First-principles data

ordered NaBr0.75I0.25 in Pm-3m, #221 / SG4 / cell volume per atom: 28.3 Å3/atom
In5Ga2Sb7 in I-4m2, #119 / HSE06 / theoretical smallest valence-to-conduction band gap at the same k-point: 0.293 eV
MgZn3S2Te2 in R3m / LDA / electron effective mass m*: 0.13 mₑ
Sc2InSe in R-3m, #166 / BLYP / theoretical band-gap energy: 0.00 eV
ZrNbTiN3 in P6322 / MACE-MPA-0 (machine-learned potential) / cell volume per atom: 11.2 Å3/atom
ZrSe in P4/nmm, #129, keeping the ZrS lattice / r²SCAN / DOS near E_F (about ±0.2 eV): 0.642 states/eV per atom / Fermi-surface average of v_F: 4.108 10⁵ m/s
V4NbB4 in I4/m, #87, keeping the V4NbC4 lattice / r²SCAN / DOS near E_F (about ±0.2 eV): 0.432 states/eV per atom
Pt3InSb in P-6m2 / HSE06 (remark: doubtful: the cell is unstable against strain in DFT) / elastic tensor component C11: 175.1 GPa / elastic tensor component C12: 216.8 GPa / elastic tensor component C13: 93.98 GPa / elastic tensor component C33: 291.4 GPa / elastic tensor component C44: 21.89 GPa